Mo4SeTe7 [P3m1] was studied in LDA (remark: without LO-TO splitting), where its highest zone-center phonon frequency equals 315 cm-1.